Within PET-OMat-S (machine-learned potential), CsYbSe₂ [P6₃/mmc] is found to have a ΔHf of -1.71 eV per atom.